DFT results

Calculations on Zr3Fe5Co3Al (R3m) with r2SCAN meta-GGA yield a Zr 4d PDOS per atom integrated over occupied states of 3.2, a normalized first moment of the occupied Zr 4d projected density of states about EF of -2.43 eV, a Fe 3d PDOS per atom integrated over occupied states of 6.8, a normalized first moment of the occupied Fe 3d projected density of states about EF of -2.49 eV, a Co 3d PDOS per atom integrated over occupied states of 7.8 and a normalized first moment of the occupied Co 3d projected density of states about EF of -2.48 eV.
Calculations on Zn(H2PO2)2 (zinc hypophosphite) (Pmma) with r2SCAN+rVV10 yield a bulk modulus K of 33 GPa.
With r2SCAN+U, we obtain for AlTi2VO6 (P1) a distance between the nearest aluminum and oxygen atoms of 1.88 Å, a distance between the nearest titanium and oxygen atoms of 1.94 Å and a distance between the nearest vanadium and oxygen atoms of 2.07 Å.
Calculations on Ba2CoPtN (P4/mmm) with r2SCAN meta-GGA yield a N 2p PDOS per atom integrated over occupied states of 4.5 and a normalized first moment of the occupied N 2p projected density of states about EF of -3.32 eV.
Calculations on Hf2RuGa3 (P63/mmc) with r2SCAN meta-GGA yield a reflectance at a wavelength of 450 nm of 48 %, a reflectance at a wavelength of 550 nm of 49 %, a reflectance at a wavelength of 633 nm of 56 % and a reflectance at a wavelength of 650 nm of 56 %.
Calculations on SrCuAu4Al2 (R-3m) with r2SCAN meta-GGA yield a bandwidth of hyperbolic dispersion of 0.37 eV and an absorptive part ε2 of the interband dielectric function averaged from 800 to 2500 nm of 34.
Calculations on NiGa2 (Fm-3m) with r2SCAN meta-GGA yield an average Bader volume per Ni atom of 14.4 Å³ and an average Bader volume per Ga atom of 15.1 Å³.
Calculations on La2PdCu2 (C2/m) with r2SCAN meta-GGA yield an average Bader volume per La atom of 24.2 Å³, an average Bader volume per Pd atom of 24.3 Å³ and an average Bader volume per Cu atom of 21.6 Å³.
Calculations on NpSe2Br2 (C2/m) with r2SCAN+rVV10 yield an effective mass of electrons of 5.20 m0.
With r2SCAN meta-GGA, we obtain for V2GaAl2 (C2/c) a bulk modulus K of 111 GPa.
With r2SCAN+U+rVV10, we obtain for TlCrBr2F (P4/mmm) a density of states at the Fermi level of 0.085 per eV per atom.
Calculations on La2Ag2Sn (Immm) with r2SCAN meta-GGA yield an electric field gradient Vzz at Sn of -7.67 ×10²¹ V/m² and a (Vxx − Vyy)/Vzz at the Sn site of 0.42.
Calculations on BaPtP (P21/c) with r2SCAN+rVV10 yield a density of states at the Fermi level of 0.037 per eV per atom.
Calculations on ZrNi4As2 (P42/mnm) with r2SCAN meta-GGA yield a Zr atomic magnetic moment μ(Zr) of 0.04 Bohr magnetons and a Ni atomic magnetic moment μ(Ni) of 0.13 Bohr magnetons.
Calculations on Ti3Mn3GeSi2 (P-62m) with r2SCAN meta-GGA yield a reflectance at a wavelength of 450 nm of 48 %, a reflectance at a wavelength of 550 nm of 49 %, a reflectance at a wavelength of 633 nm of 59 % and a reflectance at a wavelength of 650 nm of 59 %.
With r2SCAN meta-GGA, we obtain for HfTiMn (Amm2) an average Bader volume per Hf atom of 18.4 Å³, an average Bader volume per Ti atom of 14.7 Å³ and an average Bader volume per Mn atom of 19.2 Å³.
With r2SCAN meta-GGA, we obtain for BaPd8P4 (I4/m) an average Bader volume per Ba atom of 26.9 Å³, an average Bader volume per Pd atom of 16.9 Å³ and an average Bader volume per P atom of 15.9 Å³.
Calculations on Zr3Au4Sn4 (I-42m) with r2SCAN meta-GGA yield a Zr 4d PDOS per atom integrated over occupied states of 3.0, an occupied Zr 4d band centre relative to the VBM of -2.41 eV, an Au 5d PDOS per atom integrated over occupied states of 9.5, an occupied Au 5d band centre relative to the VBM of -5.52 eV, a Sn 5s PDOS per atom integrated over occupied states of 1.5 and an occupied Sn 5s band centre relative to the VBM of -7.49 eV.
With r2SCAN meta-GGA, we obtain for ScRhSn (P63/mmc) an interband ε2 at 3 eV of 12 and an interband ε2 at 5 eV of 8.9.
Calculations on In5Sb (P-62m) with r2SCAN meta-GGA yield a Fermi-level DOS including spin-orbit effects of 0.53 per eV per atom.
With r2SCAN meta-GGA, we obtain for antiperovskite Mn3SnN (Pm-3m) an electric field gradient Vzz at N of 0.84 ×10²¹ V/m², a (Vxx − Vyy)/Vzz at the N site of 0.00, an absolute value of the nuclear quadrupole coupling constant of nitrogen of 0.417 MHz and a frequency of the uppermost N NQR line of 0.313 MHz.
With r2SCAN meta-GGA, we obtain for Y3Zr4 (P63/m) a bare Drude plasma energy of 2.04 eV, a ħω of the lowest plasmon of 8.84 eV, a plasmonic figure of merit −ε′/ε″ at 633 nm of 0.03, a solar-weighted absorptance of an optically thick sample of 40 %, a luminous transmittance of a 10 nm thick film of 19 % and a bandwidth of hyperbolic dispersion of 0.00 eV.
With r2SCAN+U, we obtain for MnWMoO6 (Pc) a distance between the nearest tungsten and oxygen atoms of 1.88 Å, a distance between the nearest molybdenum and oxygen atoms of 1.97 Å and a distance between the nearest manganese and oxygen atoms of 2.10 Å.
With r2SCAN meta-GGA, we obtain for PbCeWO6 (P-31c) a splitting of the top two valence bands of 0.95 eV.